First-principles data

At the r2SCAN, from the Fermi surface level, L12 MnNi3 (Pm-3m) shows a mean plasma frequency of 5.90 eV. At the r2SCAN, from the Fermi surface level, Fe5Al6 (I4/mmm) shows a mean plasma frequency of 3.05 eV. According to r2SCAN, from the Fermi surface, MnCo5Al6 (Cmmm) has a mean plasma frequency of 3.04 eV. At the r2SCAN, from the Fermi surface level, Ta2Rh5Ge (Pbam, no. 55) shows a mean plasma frequency of 2.60 eV. According to r2SCAN, from the Fermi surface, Mn3Co4Si (R-3m, no. 166) has a mean plasma frequency of 2.72 eV. According to r2SCAN, from the Fermi surface, NiIr3Si2 (P-4m2, no. 115) has a mean plasma frequency of 6.88 eV. According to r2SCAN, from the Fermi surface, MoNi9Zn2 (P4/mmm) has a mean plasma frequency of 2.48 eV. At the r2SCAN, from the Fermi surface level, HfFeAl (Cmcm, no. 63) shows a mean plasma frequency of 2.01 eV. According to r2SCAN, from the Fermi surface, Ca2Rh2Zn (Immm, no. 71) has a mean plasma frequency of 4.05 eV. According to r2SCAN, from the Fermi surface, cubic Laves phase lanthanum dialuminide (Fd-3m, no. 227) has a mean plasma frequency of 3.84 eV. According to r2SCAN, from the Fermi surface, NbRh (P4/mmm) has a mean plasma frequency of 7.68 eV. According to r2SCAN, from the Fermi surface, ZrMn4Al8 (I4/mmm, no. 139) has a mean plasma frequency of 3.33 eV.